DFT results

We ran PET-OMat-S (machine-learned potential) on W3MoSi4Ge4 (space group No. 71) and found that its volume is 14.5 Å^3/atom.
We ran WC on a neutral interstitial O atom (O_i) in Ni2Pt3Fe7 (space group No. 10) (24-atom simulation cell, with respect to the elemental phases) (remark: doubtful: it includes the strain energy of another functional's geometry) and found that its defect formation enthalpy ΔH_f is -1.68 eV.